| Formula | System | Method | Remark | NQCC C_Q for ¹⁷O [MHz] | η (EFG) |
|---|---|---|---|---|---|
| low-density amorphous structure of InGaZnO4 at 5.53 grams per cubic centimetre | O atom (of a hydroxyl; neighbours Zn at 1.99 Å (which has 4 O), Zn at 2.05 Å (4 O), In at 2.50 Å (4 O); H at 0.974 Å; 0.97 Å from the defect) at interstitial H (charge -1; as a hydroxyl; nearest metals Zn at 2.5 Å, Zn at 2.5 Å, In at 2.6 Å, Ga at 2.7 Å and Ga at 2.9 Å) | LAK on r2SCAN geometries | such values missed their lab check; a learned potential made the glass; metals trap two of the electrons, and in HSE06 such forms are almost never as stable as charge +1 | -5.64 | 0.30 |